Computed values

zincblende cadmium telluride, point defect Ge<sub>Cd</sub>, μ<sub>tot</sub>(q = +1) = 1 μB, μ<sub>tot</sub>(q = 0) = 0 μB | HSE (remark: such values missed their lab check) | emission width at 0 K (electron capture at charge +1) 0.15 eV | emission width at 0 K (hole capture at charge 0) 0.14 eV
the transition state of the gas-phase protolysis RuF5 + CH3CH2OH → Ru(CH3CH2O)F4 + HF, quartet path | ωB97X-D3(BJ) | H-F distance (forming bond) 1.05 Å | H-F Mayer bond order (forming bond) 0.66
beta-Ga2O3 (C2/m), In on Ga's site next to interstitial O, in its lowest form at each charge | r²SCAN (remark: the pair may not be bound; not checked against measurements) | transition level above valence band (0/-2) 2.13 eV | pressure coefficient of the transition level's height above the valence band (0/-2) 0 meV/GPa | pressure coefficient of the transition level's depth below the conduction band (0/-2) 45 meV/GPa
iridium (100) surface, bare before adsorption, with 6.8 × 10¹⁴ Cl atoms/cm² adsorbed, cell area 1.18 nm² | r2SCAN+rVV10 (remark: from a provisional projection) | mean Cl-Ir ICOHP (added Cl bonded to 2 Ir) -2.47 eV | mean Cl-Ir bond order ICOBI (added Cl bonded to 2 Ir) 0.35